First-principles data

HSE06 ΔSCF on r2SCAN geometries run on InGaZnO4 in the amorphous phase, metal with a share of the trapped electrons at interstitial H (charge -1; with two electrons trapped on metals) (remark: not checked against measurements; a learned potential made the glass; without the cell's charged background, about 0.2 eV higher per unit of positive charge; some sites may ionize in a larger cell; some sites include a lasting rearrangement of the glass; most sites are probably less stable than at charge +1) finished: mean Ga 2p core-level binding-energy shift over 18 Ga sites (relative to the Ga mean in the defect-free film) = -0.59 eV, Ga 2p BE shift vs. the defect-free film's Ga mean (lowest of 18 Ga sites) = -1.12 eV, Ga 2p binding energy minus its mean over Ga atoms in the defect-free film, highest of 18 sites where the atom in question is Ga = -0.17 eV